First-principles data

formula & space group & system & theory & remark & phonon thermal conductivity κ_ph in the direction where it is highest, from the Boltzmann equation with r2SCAN+U at 150 K [W m-1 K-1] & directionally averaged isotopically pure lattice thermal conductivity κ_lat at 150 K from the Boltzmann transport equation with r²SCAN+U [W m-1 K-1] & r2SCAN+U phonon thermal conductivity in the a direction at 150 K from Boltzmann transport theory [W m-1 K-1] & b-axis lattice thermal conductivity κ_l at T = 150 K from Boltzmann transport theory at the r²SCAN+U level [W m-1 K-1] & c-axis lattice thermal conductivity at 150 K from the Boltzmann transport equation with r2SCAN+U [W m-1 K-1] \\
\hline
Ag₂BiNi₂V₂O₈(AsO₄) & I4₁/acd & temperature: 150 & r2SCAN+U & without scattering by spins & 1.35 & 1.30 & 1.35 & 1.35 & 1.20 \\